Simulation summary

With r2SCAN meta-GGA, we obtain for Sn$_{\mathrm{Ga}}$ in TaV$_2$Ga intermetallic (P4/mmm) (25% Sn) an electronic density of states near the Fermi level (within about 0.4 eV) of 0.822 states/eV per atom.
Calculations on Ag$_{\mathrm{Hg}}$ (next to 4 Te) in Hg$_4$STe$_3$ (P$\bar{4}$m2) (1 in 16) with TM (remark: doubtful) yield a total spin moment m$_s$ of the cell of 0.492 μB and a largest atomic spin magnetic moment of 0.058 μB.
Calculations on GaAl$_3$P$_2$As$_2$ (Amm2) with vdW-DF3-opt2 yield a ΔE$_f$ of -0.5 eV/atom.
With HSE06 hybrid DFT, we obtain for neutral v$_{\mathrm{Cd}}$ in cesium magnesium cadmium arsenide CsMg$_3$CdAs$_3$ (Pmm2) (32-atom cell) a computed largest gap near E$_F$ of 1.705 eV and a computed gap between the highest occupied and lowest unoccupied levels of 0.000 eV.
Calculations on Bi substituting for Si in BaSi2 (P4332) (1 in 32) with DFT-LDA yield a computed gap between the highest occupied and lowest unoccupied levels of 0.000 eV.
Calculations on Ni$_6$AgBi intermetallic (P4/mmm) with DFT-LDA yield an electronic density of states near the Fermi level (within about 0.4 eV) of 1.359 states/eV per atom, a spin polarisation of the electronic states near the Fermi level of -16.25 % and a largest atomic spin magnetic moment of 0.176 μB.
With r2SCAN meta-GGA, we obtain for a vanadium-for-Nb substitution in lithium niobium telluride LiNbTe$_2$ (P6$_3$/mmc) (1 in 8) a computed largest gap near E$_F$ of 0.475 eV and a computed gap between the highest occupied and lowest unoccupied levels of 0.475 eV.
Calculations on neutral Mo$_{\mathrm{Ni}}$ (site 1 of 2) in D022 MoNi$_3$ (36-atom cell, Mo-rich) with GGA-PBEsol yield a formation energy E$_f$ of 0.7 eV.
Calculations on V8Co (I4/mmm) with r2SCAN meta-GGA yield an electronic density of states near the Fermi level (within about 0.2 eV) of 1.100 states/eV per atom.
Calculations on the (100) facet of lithium silver molybdenum oxide LiAgMoO$_4$ (I$\bar{4}$) (5.0 Å film) with HSEsol yield an electron affinity of 3.5 eV.
Calculations on the (100) surface of CaCuAl (Pnma) (3.5 Å film) with WC (remark: doubtful: it includes the strain energy of another functional's geometry) yield a surface formation energy of 1.2 J/m².
Calculations on Cu$_{\mathrm{Ni}}$ in CoNi$_2$Al$_4$ intermetallic (R$\bar{3}$m) (1 in 8) with GGA-PBEsol yield an energy of substitution of 1.0 eV.
With HSE06 hybrid DFT, we obtain for the (110) facet of Zr$_5$TiZn$_4$ intermetallic (P4/mmm) (4.6 Å film) a computed band gap E$_g$ of 0.0 eV.
With r2SCAN meta-GGA, we obtain for neutral Nb$_{\mathrm{Au}}$ in Nb$_2$Ru$_2$Au intermetallic (P4/mbm) (30-atom cell, from the pure elements) a formation energy E$_f$ of 0.5 eV.
Calculations on the (010) facet of CaZnTeO$_5$ (C2/c) (9.2 Å film) with HSE06 hybrid DFT yield a computed band gap E$_g$ of 3.3 eV.
Calculations on CaTaN2 (R-3m) with GGA-PBEsol yield a Debye characteristic temperature from elastic data of 610.6 K.
With GGA-PBEsol, we obtain for a (100) thin film of WIr$_3$ intermetallic (about 9 Å thick ({0001} on the underlying hexagonal axes), with Rh for the outermost Ir) an electronic density of states near the Fermi level (within about 0.2 eV) of 0.989 states/eV per atom.
Calculations on the (0001) facet of nickel gold antimonide Ni$_3$AuSb$_8$ (R$\bar{3}$) (10.9 Å film) with HSE06 hybrid DFT (remark: doubtful: it includes the strain energy of another functional's geometry) yield a surface formation energy of 1.1 J/m².
With sX-LDA, we obtain for a neutral Ba vacancy (site 2 of 2) in Ba3Hf2ZrO9 (P-3m1) (45-atom cell) (remark: doubtful: the cells may be in different spin or electronic states, so their differences needn't come from the stated change) a computed largest gap near E$_F$ of 4.254 eV and a largest atomic spin magnetic moment of 0.333 μB.
Calculations on the (100) facet of V$_2$Al$_3$ intermetallic (P4/m) (9.0 Å film) with r2SCAN meta-GGA yield a surface formation energy of 2.2 J/m².
With GGA-PBEsol, we obtain for the (001) facet of scandium gallium aluminum oxide ScGa$_2$AlO$_6$ (C2/c) (5.2 Å film) a VBM depth below vacuum of 7.0 eV.
With MS1, we obtain for Sr$_2$SO$_5$ (C2) a hole effective mass (harmonic mean over directions) of 1.830 m₀.
With rev-vdW-DF2, we obtain for the (100) facet of Mg$_2$Ru$_2$Sn intermetallic (P4/mbm) (6.6 Å film) an electron work function of 4.0 eV.
With HSEsol+SOC, we obtain for the (100) facet of BaPtZn$_3$ intermetallic (I4mm) (4.4 Å film) (remark: doubtful: the cells may differ in a second way, such as a distortion that only some of them made, so their differences needn't come from the stated change) an electron work function of 2.7 eV.
With GGA-PBEsol, we obtain for the gallium aluminum carbide GaAl$_2$C (P6$_3$/mmc) a frequency of the lowest Γ-point optical mode (negative values denote imaginary frequencies) of 41.01 cm^-1.
Calculations on the (110) facet of Ti$_5$Pd$_3$ intermetallic (P4/mmm) (4.1 Å film) with GGA-PBEsol yield an electron work function of 3.8 eV.
Calculations on a (10-10) film of Mg2Ir3Sb (about 8 Å thick (on the ordered crystal's own axes), with Zn for the outermost Mg) with GGA-PBEsol yield an electronic density of states near the Fermi level (within about 0.2 eV) of 0.625 states/eV per atom.
With MS-PBEl, we obtain for the (110) surface of LaPdSi (I41md) (12.0 Å film) an electronic density of states near the Fermi level (within about 0.2 eV) of 0.515 states/eV per atom.
Calculations on the (100) facet of PuOF (plutonium(III) oxyfluoride) (P4/nmm) (7.8 Å film) with HSE06 hybrid DFT (remark: doubtful: it includes the strain energy of another functional's geometry) yield a surface formation energy of 0.6 J/m².
With GGA-PBEsol, we obtain for the (101) surface of Co4NiAl5 (P4/mmm) (11.0 Å film) an average nearest-neighbor distance ⟨d$_{NN}$⟩ of 2.419 angstrom, a geometric slab thickness excluding atomic radii of 10.49 angstrom and a shortest interatomic contact of 2.377 angstrom.
With r2SCANh, we obtain for Sn substituting for Fe in epsilon-FeSi (P213) (3.12% Sn) (remark: doubtful: the k-mesh, or the interpolation on it, may be too coarse) a computed largest gap near E$_F$ of 0.687 eV, a computed gap between the highest occupied and lowest unoccupied levels of 0.687 eV, a total spin moment m$_s$ of the cell of 6 μB and a largest atomic spin magnetic moment of 1.630 μB. In the lab, undoped FeSi (B20, P213) shows a band gap of 0.06 eV (approximate value).
With r2SCAN meta-GGA, we obtain for a neutral Mo-on-Ti antisite in TiMoCN (P63mc) (32-atom cell) an electronic density of states near the Fermi level (within about 0.4 eV) of 0.457 states/eV per atom, a spin polarisation of the electronic states near the Fermi level of -9.95 %, a total spin moment m$_s$ of the cell of 6.229 μB and a largest atomic spin magnetic moment of 0.507 μB.